AlZr3C2N2 (P3m1), on the lattice of Nb3AlC2N2; hybrid DFT (HSE06); computed band gap 0.0 eV
Ag3CuCs4Po4 (I-42m); SCAN+rVV10; computed band gap 0.4 eV
wurtzite zinc sulfide, +6.75% shear strain between [1-100] and [0001]; HISS; computed band gap 3.9 eV [lab value: unstrained ZnS (2H, P63mc): band gap = 3.91 eV (2 K, gap at Gamma)]
AuCN (R3m); HSE06+D3; computed band gap 4.4 eV
TiW2VSi8 (P4/mmm); DFT (LDA); computed band gap 0.0 eV
Zn2Ga2Sn (P-3m1); hybrid DFT (HSE06) (remark: doubtful: it relaxed to a cell whose proportions differ from the given one's by over 8%); computed band gap 0.0 eV
HfLiNO (Pmmn), on the lattice of LiTiNO; TPSSh; computed band gap 1.9 eV
InLaSe3 (P21/m), on the lattice of YInSe3; DD-RSH-CAM; computed band gap 2.7 eV
aluminum vanadate (P2/c), at 3 GPa; hybrid DFT (HSE06); computed band gap 2.8 eV
InSrF6 (Fm-3m), on the lattice of CaInF6; MGGAC; computed band gap 0.0 eV
MnP-type palladium monosilicide, -3.6% biaxial strain in the (100) plane, other dimensions held; r²SCAN-L; computed band gap 0.0 eV [lab value: unstrained PdSi (B31, Pnma): band gap = 0 eV (a metal, no gap)]
MgZrRuRh (P4mm); hybrid DFT (HSE06); computed band gap 0.0 eV